Simulation summary

Compound & Symmetry & Case & Theory & Remark & Result \\
\hline
orthorhombic CdO6Pt3 (021) surface & Cmmm, no. 65 & - & DFT (r2SCAN) & on (021), with the saddle 1.11 eV below the gas & activation barrier Ea for dissociating gaseous H2O on the surface with the exchange-correlation functional employed 0.00 eV \\
KInO2 & R-3m & (10-14) surface & DFT (r2SCAN) & on (10−14), with the saddle 0.61 eV below the gas & activation barrier Ea for dissociating gaseous H2O on the surface with the exchange-correlation functional employed 0.00 eV \\
monoclinic AsCuGeTe (001) surface & C2/m, no. 12 & - & r2SCAN+rVV10 & on (001), O next to Te, H to As & activation barrier Ea for dissociating gaseous H2O on the surface with the exchange-correlation functional employed 1.14 eV; activation barrier Ea for H2O(ads) dissociation with the exchange-correlation functional employed 1.40 eV; H2O dissociation TS energy (functional used in this trial) 1.14 eV; energy of side-by-side H2O dissociation products with the DFT functional chosen for the trial 1.09 eV \\